* amorphous oxide with a metal composition of In:Ga:Zn = 1:4:1, Zn atom (bonded to 5 O at 1.99 to 2.32 Å), non-defective cell, melt-quench realization 1: r2SCAN (remark: such values missed their lab check; a learned potential made the glass) nuclear quadrupole coupling constant C_Q of ⁶⁷Zn -11.7 MHz, η (EFG) 0.88
* amorphous oxide with a metal composition of In:Ga:Zn = 4:2:3, Zn atom (bonded to 4 O; 3.08 Å from the defect) at an O vacancy holding one H (charge -1; as H on metal; the missing O was bonded to 1 In, 1 Ga and 1 Zn; nearest metals Ga at 1.4 Å, In at 1.8 Å, Zn at 2.2 Å, In at 3.2 Å and Zn at 3.3 Å): r2SCAN (remark: such values missed their lab check; a learned potential made the glass; it may ionize in a larger cell; metals trap two of the electrons, and in HSE06 such forms are almost never as stable as charge +1; the sign means little, as η is near 1) nuclear quadrupole coupling constant C_Q of ⁶⁷Zn 28.7 MHz, η (EFG) 0.93
* amorphous In-Zn mixed oxide with a molar In-to-Zn ratio of 1:5, Zn atom (bonded to 5 O; to 4 O without the defect; 2.73 Å from the defect) at interstitial H (charge +1; as a hydroxyl; nearest metals Zn at 2.4 Å, Zn at 2.5 Å, Zn at 2.6 Å, Zn at 2.6 Å and Zn at 2.7 Å): r2SCAN (remark: such values missed their lab check; a learned potential made the glass; includes a lasting rearrangement of the glass) nuclear quadrupole coupling constant C_Q of ⁶⁷Zn 14.0 MHz, η (EFG) 0.20
* amorphous Ga-Zn mixed oxide with a molar Ga-to-Zn ratio of 1:5, Zn atom (bonded to 5 O at 2.05 to 2.18 Å), non-defective cell, melt-quench realization 1: r2SCAN with semicore states (remark: such values missed their lab check; a learned potential made the glass) nuclear quadrupole coupling constant C_Q of ⁶⁷Zn 16.2 MHz
* a-InGaZnO4, Zn atom (bonded to 5 O; 3.75 Å from the defect) at interstitial H (charge -1; as a hydroxyl; nearest metals Zn at 2.3 Å, Zn at 2.5 Å, Ga at 2.6 Å, Zn at 2.6 Å and Ga at 2.7 Å): r2SCAN (remark: such values missed their lab check; a learned potential made the glass; metals trap two of the electrons, and in HSE06 such forms are almost never as stable as charge +1) nuclear quadrupole coupling constant C_Q of ⁶⁷Zn -14.9 MHz, η (EFG) 0.62
* amorphous oxide with a metal composition of In:Ga:Zn = 1:1:4, Zn atom (bonded to 4 O at 2.00 to 2.07 Å), non-defective cell, melt-quench realization 1: LAK on r2SCAN geometries (remark: such values missed their lab check; a learned potential made the glass) nuclear quadrupole coupling constant C_Q of ⁶⁷Zn 16.6 MHz
* amorphous In-Zn oxide (In:Zn = 1:1), Zn atom (bonded to 4 O; 2.64 Å from the defect) at interstitial H (charge +1; as a hydroxyl; nearest metals Zn at 2.4 Å, In at 2.5 Å, Zn at 2.6 Å, In at 2.7 Å and Zn at 2.7 Å): r2SCAN (remark: such values missed their lab check; a learned potential made the glass; includes a lasting rearrangement of the glass) nuclear quadrupole coupling constant C_Q of ⁶⁷Zn 18.9 MHz, η (EFG) 0.52
* amorphous oxide with a metal composition of In:Ga:Zn = 3:1:2, Zn atom (bonded to 4 O; 3.12 Å from the defect) at interstitial H (charge -1; as H on metal; nearest metals Zn at 1.8 Å, In at 1.9 Å, In at 2.8 Å, Zn at 3.1 Å and Ga at 3.3 Å): HSE06 on r2SCAN geometries (remark: such values missed their lab check; a learned potential made the glass; usually not the lowest form at this charge) nuclear quadrupole coupling constant C_Q of ⁶⁷Zn -16.1 MHz